{"formula": "clean Si(100)-p(2×2) with buckled dimers", "case": "surface Si atom (bonded to 3 Si, and to O of the adsorbate; 0.5 Å below the adsorbate-free surface's top heavy atom; one of 2 alike) beside intact adsorbed Ti(OMe)4, adsorbate coverage of 0.85 per nm²", "xc": "r²SCAN+rVV10", "shortest Si–Si bond length [Å]": 2.34, "longest Si–Si bond length [Å]": 2.38, "Si–O bond length to the adsorbate [Å]": 1.78}